## SrSnSb2 (space group #122)
r2SCAN+rVV10 results
ρ_calc: 5.13 g/cm³
decomposition energy (negative if stable): 163 meV per atom
cohesive energy of the solid: 3.19 eV atom⁻¹

## BaFe2OS2 (space group Pmmn)
r²SCAN results
ρ_calc: 4.48 g/cm³
decomposition energy (negative if stable): 16 meV per atom
cohesive energy of the solid: 4.85 eV atom⁻¹

## PdCrF5 (space group #15)
r2SCAN+U results
ρ_calc: 4.61 g/cm³
decomposition energy (negative if stable): 61 meV per atom

## CdSi7As2 (space group #119)
r2SCAN+rVV10 results
ρ_calc: 3.55 g/cm³
decomposition energy (negative if stable): 47 meV per atom
cohesive energy of the solid: 4.15 eV atom⁻¹

## LuSc3Se4 (space group #221)
r2SCANh results
ρ_calc: 6.26 g/cm³
decomposition energy (negative if stable): 49 meV per atom

## PdP (space group #194)
r²SCAN results
ρ_calc: 7.28 g/cm³
decomposition energy (negative if stable): 236 meV per atom
total DOS at the Fermi energy: 0.42 per eV per atom

## Ca3LaIr (space group #123)
PBEsol results
ρ_calc: 4.25 g/cm³
decomposition energy (negative if stable): 38 meV per atom
total DOS at the Fermi energy: 0.66 per eV per atom

## Mg4Ti2O3N3 (space group #164)
r²SCAN results
ρ_calc: 4.13 g/cm³
decomposition energy (negative if stable): 4 meV per atom
cohesive energy of the solid: 5.59 eV atom⁻¹
total DOS at the Fermi energy: 0.12 per eV per atom

## ZnInON (space group #29)
r2SCAN+rVV10 results
ρ_calc: 6.44 g/cm³
decomposition energy (negative if stable): 33 meV per atom
cohesive energy of the solid: 3.87 eV atom⁻¹

## CdMnAlF7 (space group #11)
r2SCAN+U results
ρ_calc: 3.91 g/cm³
decomposition energy (negative if stable): 39 meV per atom

## ordered Mg0.5Cd0.5Se0.25S0.75 (space group #160)
r²SCAN results
ρ_calc: 3.75 g/cm³
decomposition energy (negative if stable): 33 meV per atom
cohesive energy of the solid: 3.32 eV atom⁻¹

## La2BiSbO4Se2 (space group #38)
r²SCAN results
ρ_calc: 7.26 g/cm³
decomposition energy (negative if stable): 60 meV per atom
cohesive energy of the solid: 5.16 eV atom⁻¹